DFT results

a free-standing (111) slab of monoclinic (P21/c) HfO2 with 5 cation layers (with 4 × (O replaced by NH) on each face per 49 Å² cell) was studied in one-shot HSE06 on r2SCAN+rVV10 orbitals and geometries (remark: not checked against measurements; sensitive to the arrangement of H; the k-mesh can miss a band edge), where its mean electron affinity χ of the two faces, referenced to the bulk conduction band minimum equals 0.64 eV.
Within HSE06 on r2SCAN+rVV10 geometries, an isolated slab with 8 metal-atom layers built from bulk ferroelectric Pca21 ZrO2 in the (101) orientation (polar axis c, at +1.5% biaxial strain, bare) (remark: not checked against measurements; it may have no barrier to the lower form; only metastable; the k-mesh can miss a band edge) is found to have an electron affinity from the bulk CBM at the positive polar surface of 1.05 eV and a χ (bulk CBM, P⁻ surface) of 2.42 eV.
a free-standing (110) film of 8 cation layers cut from polar orthorhombic (Pca21) Hf0.5Zr0.5O2 (polar axis c, Hf and Zr in alternate planes, with 3 NH3 taken up on each face per 37 Å² cell) was studied in r2SCAN+rVV10 (remark: not checked against measurements; some molecules are loosely bound and turn easily; sensitive to the arrangement of H; the k-mesh can miss a band edge), where its mean electron affinity χ of the two faces, referenced to the bulk conduction band minimum equals 0.84 eV.
an isolated slab of 6 cation layers cleaved from bulk brookite TiO2 parallel to (100) (indexed on a 9.2 × 5.4 × 5.1 Å cell, with 3 HF taken up on each face per 28 Å² cell) was studied in one-shot HSE06 on r2SCAN+rVV10 orbitals and geometries (remark: not checked against measurements; some molecules are loosely bound and turn easily; sensitive to the arrangement of H; one-shot gaps come out too wide in this compound; the k-mesh can miss a band edge), where its electron affinity E_vac − E_C (avg. of both sides) equals 4.30 eV and its calculated electronic band gap (counting any surface states) equals 4.5 eV.
Within r2SCAN+rVV10, a freestanding (11-20)-oriented film of wurtzite GaN (P63mc, 10 cation layers thick) (in-plane lattice relaxed, with areas as cut, bare) (remark: not checked against measurements; the k-mesh can miss a band edge) is found to have a mean electron affinity χ of the two faces, referenced to the bulk conduction band minimum of 3.80 eV.
a freestanding (100) film of cubic-phase CeO2 (fluorite, space group Fm-3m) with a thickness of 6 cation layers (with 4 H2O taken up on each face per 29 Å² cell) was studied in r2SCAN+rVV10 (remark: not checked against measurements; some molecules are loosely bound and turn easily; sensitive to the arrangement of H; the k-mesh can miss a band edge), where its mean electron affinity χ of the two faces, referenced to the bulk conduction band minimum equals 5.12 eV.
a free-standing β-Ga2O3 (001) slab (C2/m phase) with 6 cation layers (indexed on a 12.2 × 3.0 × 5.8 Å cell, at +2% biaxial strain, bare) was studied in r2SCAN+rVV10 (remark: not checked against measurements; the k-mesh can miss a band edge), where its mean electron affinity χ of the two faces, referenced to the bulk conduction band minimum equals 6.64 eV.